Cl₇Co₂W in Pm, #6 was studied in r2SCAN+U (remark: the magnetic order is undecided), where its magnetization M equals 0.6 μB per atom. Cl₂F₂Ru in R3̄, #148 was studied in GGA-PBE, where its magnetization M equals 0.0 μB per atom. PtScZn in Cmcm, #63 was studied in GGA-PBE, where its magnetization M equals 0.0 μB per atom. Within r²SCAN, F₇InLuRb in Cc, #9 is found to have a magnetization M of 0.0 μB per atom. Within r²SCAN, RbNa2PtAu in I4mm is found to have a magnetization M of 0.0 μB per atom. CrLi₄Mn₂P₃ in Cmme, #67 was studied in r²SCAN, where its magnetization M equals 0.0 μB per atom. Within r2SCAN+rVV10, InKS₆Sn₂ in Cm, #8 is found to have a magnetization M of 0.0 μB per atom. Within r²SCAN, La3PtSi6 in Cmcm is found to have a magnetization M of 0.0 μB per atom. MnTiO3 in R3c was studied in r2SCAN+U, where its magnetization M equals 0.0 μB per atom. Within r²SCAN, Ba₂KNbO₅ in C2, #5 is found to have a magnetization M of 0.0 μB per atom. MgThO3 in R3c was studied in r²SCAN, where its magnetization M equals 0.0 μB per atom. CoF₄Li in Cc, #9 was studied in r2SCAN+U, where its magnetization M equals 0.0 μB per atom. Cr₂O₁₂Sr₃W₂ in Pn3̄m, #224 was studied in r2SCAN+U, where its magnetization M equals 0.0 μB per atom. Cs₂IrO₄Pd in C2/m, #12 was studied in r²SCAN, where its magnetization M equals 0.0 μB per atom. Within GGA-PBE, B₄Ir₃PtTm₂ in C2, #5 (remark: 4f moments left out) is found to have a magnetization M of 0.0 μB per atom. Within r2SCAN+rVV10, HNaO in P2₁/c, #14 is found to have a magnetization M of 0.0 μB per atom. ILu₃O₄ in Cmcm, #63 was studied in r²SCAN, where its magnetization M equals 0.0 μB per atom. Ni2O3 in Cc was studied in r2SCAN+U, where its magnetization M equals 0.4 μB per atom. Within GGA-PBE, Ge₃I₈Y₈ in R3̄m, #166 is found to have a magnetization M of 0.0 μB per atom. Li₅S₄Tl in P4̄m2, #115 was studied in r²SCAN, where its magnetization M equals 0.0 μB per atom. Rb2TeBr2Cl4 in I4/m was studied in HSEsol, where its magnetization M equals 0.0 μB per atom. Within r2SCAN+U, BaFe₃O₆ in C2/m, #12 is found to have a magnetization M of 0.0 μB per atom. Within r²SCAN, N₂NiY₂ in I4/mmm, #139 is found to have a magnetization M of 0.0 μB per atom. Ca₄MgSb₄ in Cmce, #64 was studied in r2SCAN+rVV10, where its magnetization M equals 0.0 μB per atom.